ωB97M-V/SMD//B3LYP-D4 gives IM2 (aqueous Si–O cleavage by H2F3⁻, SiF3-OSiH3 cluster model of SiO2) (3 further explicit waters, etchant at 1 mol/L, associative path; at this point: adduct) a Wiberg index of the scissile Si–O bond to the leaving group of 0.48, an IAO atomic charge at the Si centre of 1.98 e and an intrinsic atomic orbital (IAO) charge of the departing oxygen of -0.96 e.
ωB97M-V/SMD//B3LYP-D4 predicts that the second transition state in the aqueous cleavage of the Si-O bond of Si(OSiH3)2F-OSiH3 (a cluster model of SiO2) by HO2⁻ (keeping its O-O bond) (3 further explicit waters, etchant at 1 mol/L, associative path; at this point: Si-O breaks and H transfer) has a Wiberg index of the scissile Si–O bond to the leaving group of 0.13, an IAO atomic charge at the Si centre of 1.95 e and an intrinsic atomic orbital (IAO) charge of the departing oxygen of -1.01 e.
ωB97M-V/SMD//B3LYP-D4 predicts that the intermediate in the aqueous cleavage of the Si-O bond of Si(OH)3-OSi(OH)F2 (a cluster model of SiO2) by water (3 further explicit waters, in pure water, associative path; at this point: adduct) has a Wiberg index of the scissile Si–O bond to the leaving group of 0.51, an IAO atomic charge at the Si centre of 1.88 e and an intrinsic atomic orbital (IAO) charge of the departing oxygen of -1.04 e.
ωB97M-V/SMD//B3LYP-D4 predicts that the second intermediate in the aqueous cleavage of the Si-O bond of Si(OSi(OH)3)F2-OSi(OH)3 (a cluster model of SiO2) by HF (3 further explicit waters, etchant at 1 mol/L, associative path; at this point: adduct) has a Wiberg index of the scissile Si–O bond to the leaving group of 0.40, an IAO atomic charge at the Si centre of 2.05 e and an intrinsic atomic orbital (IAO) charge of the departing oxygen of -0.87 e.
ωB97M-V/SMD//B3LYP-D4 gives the first TS in the Si-O bond-breaking reaction of OH⁻(aq) with the SiO2 model cluster Si(OSiH3)(OH)F-OSiH3 (3 further explicit waters, etchant at 1 mol/L, associative path; at this point: Si-O forms) a Wiberg index of the scissile Si–O bond to the leaving group of 0.72, an IAO atomic charge at the Si centre of 1.97 e, an intrinsic atomic orbital (IAO) charge of the departing oxygen of -1.02 e and a forming-bond Si–O Wiberg index of 0.10.
ωB97M-V/SMD//B3LYP-D4 predicts that the fourth intermediate in the aqueous cleavage of the Si-O bond of Si(OH)3-OSn(OH)3 (a cluster model of a silicate of Sn) by H3PO4 (3 further explicit waters, etchant at 1 mol/L, associative path; at this point: adduct) has a Wiberg index of the scissile Si–O bond to the leaving group of 0.38, an IAO atomic charge at the Si centre of 1.88 e and an intrinsic atomic orbital (IAO) charge of the departing oxygen of -0.83 e.
ωB97M-V/SMD//B3LYP-D4 gives the first transition state in the aqueous cleavage of the Si-O bond of SiF3-OPO(OH)2 (a cluster model of phosphosilicate glass) by HF2⁻ (3 further explicit waters, etchant at 1 mol/L, associative path; at this point: Si-O forms and H transfer) a Wiberg index of the scissile Si–O bond to the leaving group of 0.73, an IAO atomic charge at the Si centre of 2.09 e, an intrinsic atomic orbital (IAO) charge of the departing oxygen of -0.99 e and a forming-bond Si–O Wiberg index of 0.20.
ωB97M-V/SMD//B3LYP-D4 predicts that the second transition state in the aqueous cleavage of the Si-O bond of SiH(SiH3)2-OH (a cluster model of silicon) by HF2⁻ (3 further explicit waters, etchant at 1 mol/L, associative path; at this point: Si-O breaks and 2 H transfers) has a Wiberg index of the scissile Si–O bond to the leaving group of 0.36, an IAO atomic charge at the Si centre of 0.74 e and an intrinsic atomic orbital (IAO) charge of the departing oxygen of -0.79 e.
ωB97M-V/SMD//B3LYP-D4 predicts that the first transition state in the aqueous cleavage of the Si-O bond of SiF3-OSi(OH)3 (a cluster model of SiO2) by HF with H3PO4 (3 further explicit waters, etchant at 1 mol/L, its parts already together, associative path; at this point: Si-F forms and H transfer) has a Wiberg index of the scissile Si–O bond to the leaving group of 0.76, an IAO atomic charge at the Si centre of 2.10 e, an intrinsic atomic orbital (IAO) charge of the departing oxygen of -1.02 e and a forming-bond Si–F Wiberg index of 0.16.
ωB97M-V/SMD//B3LYP-D4 gives the first transition state in the aqueous cleavage of the Si-O bond of SiF2-O in the ring SiF2O(SiH2O)4 (a cluster model of SiO2) by water (3 further explicit waters, in pure water, associative path; at this point: Si-O forms) a Wiberg index of the scissile Si–O bond to the leaving group of 0.72, an IAO atomic charge at the Si centre of 2.01 e, an intrinsic atomic orbital (IAO) charge of the departing oxygen of -1.02 e and a forming-bond Si–O Wiberg index of 0.24.
ωB97M-V/SMD//B3LYP-D4 gives Si(OH)3-OH in an aqueous medium (reactant state, dash marks the bond to be attacked) a Wiberg index of the scissile Si–O bond to the leaving group of 0.75, an IAO atomic charge at the Si centre of 1.97 e, an intrinsic atomic orbital (IAO) charge of the departing oxygen of -0.92 e, a HOMO energy of -11.397 eV and a LUMO energy (may be a diffuse state) of 0.559 eV.
ωB97M-V/SMD//B3LYP-D4 predicts that the intermediate in the aqueous cleavage of the Si-O bond of Si(OSiH3)(OH)F-OSiH3 (a cluster model of SiO2) by OH⁻ (3 further explicit waters, etchant at 1 mol/L, associative path; at this point: adduct) has a Wiberg index of the scissile Si–O bond to the leaving group of 0.65, an IAO atomic charge at the Si centre of 1.90 e and an intrinsic atomic orbital (IAO) charge of the departing oxygen of -1.01 e.
ωB97M-V/SMD//B3LYP-D4 gives the second transition state in the aqueous cleavage of the Si-O bond of SiH3-OSiH3 (a cluster model of hydrogen silsesquioxane) by HF with H3O⁺ (3 further explicit waters, etchant at 1 mol/L, its parts already together, associative path; at this point: H transfer) a Wiberg index of the scissile Si–O bond to the leaving group of 0.43, an IAO atomic charge at the Si centre of 1.03 e and an intrinsic atomic orbital (IAO) charge of the departing oxygen of -0.94 e.
ωB97M-V/SMD//B3LYP-D4 predicts that the third transition state in the aqueous cleavage of the Si-O bond of Si(OSi(OH)3)2F-OSi(OH)3 (a cluster model of SiO2) by HF (3 further explicit waters, etchant at 1 mol/L, associative path; at this point: Si-O breaks) has a Wiberg index of the scissile Si–O bond to the leaving group of 0.24, an IAO atomic charge at the Si centre of 2.02 e and an intrinsic atomic orbital (IAO) charge of the departing oxygen of -0.87 e.
ωB97M-V/SMD//B3LYP-D4 gives the first transition state in the aqueous cleavage of the Si-O bond of Si(CH3)(OH)2-OSiH3 (a cluster model of a low-k organosilicate) by water (helped by NH4⁺) (3 further explicit waters, etchant at 1 mol/L, associative path; at this point: Si-O forms and 2 H transfers) a Wiberg index of the scissile Si–O bond to the leaving group of 0.49, an IAO atomic charge at the Si centre of 1.76 e, an intrinsic atomic orbital (IAO) charge of the departing oxygen of -1.02 e and a forming-bond Si–O Wiberg index of 0.51.
ωB97M-V/SMD//B3LYP-D4 predicts that the first transition state in the aqueous cleavage of the Si-O bond of Si(OSi(OH)3)2F-OSi(OH)3 (a cluster model of SiO2) by HF2⁻ (3 further explicit waters, etchant at 1 mol/L, associative path; at this point: Si-F forms and H transfer) has a Wiberg index of the scissile Si–O bond to the leaving group of 0.64, an IAO atomic charge at the Si centre of 1.98 e, an intrinsic atomic orbital (IAO) charge of the departing oxygen of -1.03 e and a forming-bond Si–F Wiberg index of 0.22.